Simulation summary

Q: What does r²SCAN give for the phi-In2Ag(101) surface [I4/mcm] (6.7 Å thick)?
A: The work function is 4.08 eV.

Task: estimate the GGA-PBEsol result for the Ga3As2Sb(010) surface [Imm2] (6.2 Å thick).
Answer: work function 4.64 eV